Calculated properties

We ran PET-OMat-S (machine-learned potential) on cubic CaZrO3 (space group Pm-3m) (remark: without LO-TO splitting) and found that its ω_max(Γ) is 581 cm⁻¹.
We ran rSCAN on trigonal InGa3N3As (space group P3m1) and found that its density of states within about 0.2 eV of the Fermi energy is 0.110 states/eV per atom.
We ran MS2 on cubic PbTiO3 (space group Pm-3m) (started as Pm-3m) and found that its formation enthalpy is -2.33 eV atom⁻¹. Experimentally, PbTiO3 (distorted CaTiO3 type, P4mm) has a formation enthalpy of -286.5 kcal/mol (298 K).
When tetragonal SrY2Si2 (space group P4mm) (ε_[001] = +2%, uniaxial) is calculated with SevenNet-0 (machine-learned potential) (remark: doubtful: it relaxed to a cell whose proportions differ from the given one's by over 8%), the strain energy per atom is 1.522 meV atom⁻¹ and the uniaxial stress (tension positive) is 0.688 GPa.